Calculated properties

1. (01-12)-oriented CaGaGeH surface (P3m1): r2SCAN (remark: may be polar) surface energy 0.87 J/m²
2. Au7Zn (Fm-3m): r2SCAN net magnetic moment 0.00 μB per atom
3. (10-1)-oriented LaSb3Se6 surface (P21/m): the study of adsorption in HSE06+D4 (starting from r2SCAN+rVV10's structures) adsorption energy of CO by HSE06+D4 -0.14 eV
4. (107)-oriented Co2Pt3 surface (I4/mmm): r2SCAN surface energy 1.86 J/m²